CoSn2O6 in P21 by r²SCAN+U+rVV10 → density 6.23 g/cm^3, decomposition energy ΔE_d (compound minus competing phases) 108 meV per atom
BaHf5Sn3 in Pmmm by r2SCAN → magnetic moment per atom 0.0 μ_B/atom
PtIr2O6 (platinum iridium oxide) in P42/mnm, tetragonal by r2SCAN → magnetic moment per atom 0.2 μ_B/atom
γ-cuprous bromide by the RPA on formation and cohesion (on r²SCAN's orbitals) → formation energy from exact exchange plus RPA correlation (EXX+RPA) -0.46 eV per atom, RPA cohesive energy 2.67 eV per atom; vs experiment: formation enthalpy = -104.6 kJ/mol, or -0.5421 eV/atom (298 K), cohesive energy = 557 kJ/mol (heats of formation)
ZrTaN3 (zirconium tantalum nitride) in Ibca, orthorhombic, (111) slab by r2SCAN → surface formation energy 1.3 J/m²
Fe8Rh7Ag in Pm-3m by r2SCAN → density 9.73 g/cm^3, decomposition energy ΔE_d (compound minus competing phases) 83 meV per atom, cohesive energy of the solid 5.02 eV per atom, density of states at the Fermi level 0.81 per eV per atom
MnFe2S4 (manganese iron sulfide) in I-4, tetragonal by r2SCAN → ΔE_f -0.7 eV per atom
intermetallic V2RuAg in I4/mmm, tetragonal, no spin by r2SCAN → theoretical VBM–CBM gap 0.0 eV